{"compound": "a-InGaZnO (In:Ga:Zn = 5:1:6)", "system": "Zn atom (bonded to 4 O; to 5 O without the defect; 2.85 Å from the defect) at an O vacancy with one H 3.3 Å away (charge -1; as H on metal; the missing O was bonded to 2 In and 2 Zn; the metals nearest to the vacant site are In at 1.6 Å, Zn at 1.8 Å, Zn at 2.0 Å, Zn at 2.3 Å and Zn at 3.6 Å)", "method": "LAK on r²SCAN geometries", "remark": "such values missed their lab check; a learned potential made the glass; it may ionize in a larger cell; metals trap two of the electrons, and in HSE06 such forms are almost never as stable as charge +1; the sign means little, as η is near 1", "quadrupole coupling C_Q of ⁶⁷Zn [MHz]": -14.1}
{"compound": "amorphous Ga-Zn oxide (Ga:Zn = 1:5)", "system": "Zn atom (bonded to 4 O; 3.61 Å from the defect) at an O vacancy (charge +2; the missing O was bonded to 1 Ga and 2 Zn; nearest metals Zn at 2.2 Å, Zn at 2.3 Å, Ga at 2.7 Å, Ga at 3.1 Å and Zn at 3.3 Å)", "method": "HSE06 on r²SCAN geometries", "remark": "such values missed their lab check; a learned potential made the glass; includes a lasting rearrangement of the glass", "quadrupole coupling C_Q of ⁶⁷Zn [MHz]": 26.6}
{"compound": "α-cristobalite SiO2(101) with a single-silanol density of 4.9 nm⁻²", "system": "band of the Si-O stretch of O bonded to Hf and Si (mixed with the Hf-O stretch of O bonded to Hf and Si; one mode per cell) at the reacting site before the step Hf-O-H* + AlMe3 → Hf-O-AlMe2* + CH4 (earlier: HfCl4 binds at O-H and loses Cl as HCl, then H2O replaces the grafted group's Cl with OH, releasing HCl (three times)), slab model with a cell area of 1.6 nm²", "method": "PBEsol", "remark": "not checked against measurements; rough, from few k-points", "infrared intensity (per cell, summed over both in-plane directions) [km/mol]": 30}
{"compound": "dication [TiO(C9H7NO)(H2O)4]²⁺ in water", "system": "distorted octahedral, singlet, ligand bound by 1 phenolic O, protonated at ring N; ligand, in any protonation state: 8-hydroxyquinolinate", "method": "B3LYP-D4/C-PCM with no outer waters", "O-H bond length of the most positive H [Å]": 0.972, "zero-point energy [kJ/mol]": 645.6, "coordination number of Ti": 6}
{"compound": "single-layer MoSe2 stacked on polar single-layer In2S3 with the α-In2Se3 structure", "system": "2×2 top layer, 30° interlayer rotation, √3×√3 polar bottom layer strained to fit, its intrinsic dipole pointing away from MoSe2 above its sixfold side", "method": "r²SCAN+rVV10", "remark": "not checked against measurements; rough, as the gap is nearly or fully closed", "electrostatic potential step (vacuum above minus below) [V]": -1.501}
{"compound": "surface reaction cyclo[C(CHCH2)CHCHCHCH](ads) → cyclo[C(CHCH)CHCHCHCH](ads) + H(ads) on RuAl(110) with mixed Al/Ru termination", "method": "RPBE//rev-vdW-DF2", "activation barrier from the adsorbed reactant [eV]": 0.26}
{"compound": "α-tin(II) oxide", "space_group": "#129", "system": "nitrogen–vacancy complex (N_O–V_O), charge +1, atom: N with 4 Sn at 2.15 to 2.24 Å, part of the defect", "method": "r2SCAN", "Bader charge of N (ground state) [e]": -1.58}
{"compound": "a free-standing (001) film of 6 cation layers cut from monoclinic (P21/c) ZrO2", "system": "2×1 cell, bare, doped with 1 Ge for Zr per 54 Å² cell, dopants in the outermost cation layer", "method": "r²SCAN+rVV10", "remark": "not checked against measurements", "mean effective coordination number of Ge": 3.9, "mean bond length of Ge [Å]": 1.756, "mean Bader charge of Ge [e]": 2.44, "mean change in the bond vectors far from the dopants [Å]": 0.02}
{"compound": "ordered In0.5Al0.5P", "space_group": "#115", "system": "substitutional gallium on the indium site, dopant-favourable growth limit, (Δμ_Ga, Δμ_In) = (-0.29, 0) eV with respect to the elements", "method": "r²SCAN with HSE06 band edges", "remark": "not checked against measurements", "formation energy with Fermi level at valence band top (charge 0) [eV]": 0.04, "formation energy with Fermi level in mid gap [eV]": 0.04}
{"compound": "Si", "space_group": "Fd-3m", "system": "interstitial Mg at the 90° Shockley partial, Burgers vector 1/6⟨112⟩, line along ⟨110⟩, glide plane (111), core structure: glide set, with the single-period reconstruction, one defect per 15.4 Å of line", "method": "HSE06 on r²SCAN geometries", "remark": "not checked against measurements", "most stable charge state (at the core, Fermi level at mid-gap) [e]": 1, "most stable charge state (in the bulk, Fermi level at mid-gap) [e]": 2, "transition level above the bulk valence band (+2/+1, at the core) [eV]": 0.44, "transition level above the bulk valence band (+2/+1, in the bulk) [eV]": 0.92}
{"compound": "dinickel silicide (Ni2Si)", "space_group": "#62", "system": "substitutional platinum on the silicon site", "method": "r2SCAN", "Bader charge of Pt [e]": -0.69, "magnetic moment of Pt [μB]": 0, "relaxation volume [Å³]": 7.0, "shortest Pt-Ni distance [Å]": 2.44, "shortest Pt-Si distance [Å]": 2.73}
{"compound": "ferroelectric orthorhombic ZrO2 (space group Pca21) with 1.56% of the anion sites occupied by S", "system": "Zr32O63S periodic cell, no epitaxial constraint, relaxed lattice", "method": "r²SCAN+rVV10", "volume per cation site [Å³]": 34.18, "mean polar displacement of the anions from their fluorite sites [Å]": 0.305}
{"compound": "(CH3)3CNH2* on Ir(111) with C5H5 preadsorbed at 1.9 nm⁻²", "system": "periodic surface cell of 1.61 square nanometres", "method": "optB88-vdW//rev-vdW-DF2", "remark": "the same calculation in rev-vdW-DF2 missed its lab check on clean surfaces; the layer has a lower arrangement that the search missed; the clean surface's cell may differ in width", "change in adsorption energy from the clean surface (positive if weaker) [eV]": 0.20}
{"compound": "amorphous HfO2 with 6.7 F atoms/nm²", "system": "surface Hf atom (bonded to 3 O and 3 F, and to O of the adsorbate; 2.7 Å below the adsorbate-free surface's top heavy atom) beside intact adsorbed MoO2Cl2, surface coverage 0.84 nm⁻²", "method": "PBEsol ΔSCF on r²SCAN+rVV10 geometries", "remark": "its lab check passed, but had no case like this; one small patch, and a learned potential made the glass; the surface is metastable, as it has a lower form; its calibration, in a metal, may not carry over; at best metastable, as a reacted form is lower; less sure for a transition metal in a compound", "core-level Hf 4f7/2 binding energy (from the vacuum level of the adsorbate-free surface, calibrated to one measured line) [eV]": 22.22}
{"compound": "β-Ga2O3", "space_group": "C2/m", "system": "interstitial O, net spin 1 μB at charge -1 and 0 μB at charge -2, in a metastable form at charge -2", "method": "r2SCAN", "remark": "one charge is never the lowest (negative U)", "mass-weighted displacement ΔQ between the charge states (-1/-2) [amu^½ Å]": 4.74, "largest displacement of an atom between the charge states (-1/-2) [Å]": 0.35}
{"compound": "H-terminated Ge(001)-(2×1)", "system": "reaction GeH3(g) + H* → GeH4(g) (abstraction by a radical) at a surface Sn atom next to Ge, 2.56 nm² simulation cell", "method": "HSE06-D3(BJ)//r²SCAN+rVV10 with a CCSD(T) cluster correction", "remark": "r2SCAN+rVV10 missed its lab check on barriers; no saddle was found", "overall barrier (largest rise from any state to a later one, desorption included) [eV]": 0.20}